Simulation summary

DFT (r2SCAN) run on MgTiPd2 (Fm-3m) finished: elastic constant (C11) = 172 GPa, elastic constant (C12) = 122 GPa, elastic constant (C44) = 61.0 GPa
r2SCAN+rVV10 run on tetragonal BaCdSbF (P4/nmm) finished: elastic constant (C11) = 98.9 GPa, elastic constant (C12) = 21.0 GPa, elastic constant (C13) = 33.7 GPa, elastic constant (C33) = 50.5 GPa, elastic constant (C44) = 26.2 GPa, elastic constant (C66) = 20.1 GPa
r2SCAN+rVV10 run on orthorhombic YbBr2 (ytterbium bromide) (Pbcn) finished: elastic constant (C44) = 10.3 GPa, elastic constant (C55) = 11.5 GPa, elastic constant (C66) = 17.5 GPa
DFT (r2SCAN) run on orthorhombic intermetallic EuIrSn2 (Cmcm) finished: elastic constant (C44) = 39.0 GPa, elastic constant (C55) = 76.0 GPa, elastic constant (C66) = 38.3 GPa
DFT (r2SCAN) run on monoclinic SrLaAlS4 (strontium lanthanum aluminum sulfide) (P21/m) (remark: elastically unstable) finished: elastic constant (C44) = 16.1 GPa, elastic constant (C55) = 34.3 GPa, elastic constant (C66) = -6.5 GPa, elastic constant (C15) = -16.7 GPa, elastic constant (C25) = 0.4 GPa, elastic constant (C35) = -1.3 GPa
DFT (r2SCAN) run on cubic intermetallic SrCd (Pm-3m) finished: elastic constant (C11) = 41.1 GPa, elastic constant (C12) = 19.8 GPa, elastic constant (C44) = 21.9 GPa
DFT (r2SCAN) run on orthorhombic intermetallic Nd3Cu4Sn4 (Immm) finished: elastic constant (C44) = 46.1 GPa, elastic constant (C55) = 55.0 GPa, elastic constant (C66) = 65.4 GPa
DFT (r2SCAN) run on Ta2PdS5 (C2/m) finished: elastic constant (C46) = -0.4 GPa
r2SCAN+U run on triclinic Zr15VO32 (zirconium vanadium oxide) (P1) finished: elastic constant (C44) = 82.9 GPa, elastic constant (C55) = 78.9 GPa, elastic constant (C66) = 115 GPa, elastic constant (C14) = -2.8 GPa, elastic constant (C15) = 6.1 GPa, elastic constant (C16) = -2.6 GPa
r2SCAN+U run on MnSn2F6 (C2/c) finished: elastic constant (C46) = -3.3 GPa
r2SCAN+U run on triclinic MgFe3(PO4)3 (P1) finished: elastic constant (C24) = -9.1 GPa, elastic constant (C25) = 10.6 GPa, elastic constant (C26) = 4.0 GPa, elastic constant (C34) = -13.8 GPa, elastic constant (C35) = 8.3 GPa, elastic constant (C36) = 3.3 GPa
DFT (r2SCAN) run on orthorhombic intermetallic La4NiSn8 (Pmm2) finished: elastic constant (C44) = 37.6 GPa, elastic constant (C55) = 38.8 GPa, elastic constant (C66) = 50.0 GPa